At the DFT (r2SCAN) level, hexagonal SnCuHf (space group P6_3mc) ([1-100] axis strained uniaxially by -2%) shows a density of states within about 0.2 eV of the Fermi level of 0.366 states/eV per atom, an energy relative to the unstrained cell of 3.972 meV/atom and a uniaxial stress, positive in tension of -3.508 GPa.
At the optB88-vdW level, cubic MgBa3O (space group Pm-3m) shows a density of states within about 0.2 eV of the Fermi level of 0.996 states/eV per atom, a shear modulus (Hill average) of 12.69 GPa, a Young's modulus (Hill average) of 33.32 GPa, an elastic constant C11 of 38.44 GPa, an elastic constant C12 of 25.39 GPa and an elastic constant C44 of 19.76 GPa.
At the DFT (PBEsol) level, rhombohedral CdK4As2 (space group R-3m) shows a calculated band gap of 0.64 eV.
At the HISS level, BeZn4S5 (space group I-4m2) (+2.4% biaxial strain in the (001) plane, other dimensions held) shows a calculated band gap of 4.11 eV.
According to DFT (LDA), trigonal Pt3S2Se2Te2 (space group P3m1) (remark: doubtful: it relaxed to a cell whose proportions differ from the given one's by over 8%) has a volume of 19.8 Å³/atom.
According to PET-OMat-S (machine-learned potential), tetragonal SnIn5Mg2Ni4 (space group P-42m) has a transverse speed of sound in a polycrystal of 2.192 km/s and an elastic Debye temperature of 269.3 K.
At the DFT (PBEsol) level, Ga2AlP2Sb (space group Cm) shows a formation energy of -0.31 eV/atom.
At the PBEsol+D3(BJ) level, rhombohedral BiK2LiI6 (space group R3) shows a hole mass (harmonic mean over directions) of 0.928 m_e.
At the r2SCAN+rVV10 level, orthorhombic AlScO3 (space group Pmc2_1) (at the lattice parameters of YAlO3) shows a calculated band gap of 3.94 eV.
At the TM level, orthorhombic Pd2Nb (space group Immm) (under 4 GPa) shows a volume of 15.1 Å³/atom.
According to hybrid DFT (HSE06), tetragonal CoRhYP2 (space group I-4m2) (remark: not the ground state) has an elastic constant C13 of 105.3 GPa, an elastic constant C33 of 264.6 GPa, an elastic constant C44 of 106.8 GPa, a largest spin moment on one atom of 1.672 μB, a Poisson's ratio (Hill average) of 0.245 and a longitudinal speed of sound in a polycrystal of 6.352 km/s.
According to MACE-MPA-0 (machine-learned potential), trigonal PbGaIO6 (space group P312) has a formation energy of -1.17 eV/atom.